DFT results

PET-OMAD-S (machine-learned potential) run on Mg4Cd3O7 [I4/mmm] finished: Hill shear modulus = 69.56 GPa, Hill-averaged Young's modulus = 179.2 GPa, elastic tensor component C11 = 264.9 GPa, elastic tensor component C12 = 82.84 GPa, elastic tensor component C13 = 90.20 GPa, elastic tensor component C33 = 215.9 GPa
PBEsol run on ordered Sn0.375Si0.125Ge0.5 [Pmm2], pressurized to 1.5 GPa (remark: without LO-TO splitting) finished: maximum zone-center phonon frequency (no LO-TO splitting) = 352 cm^-1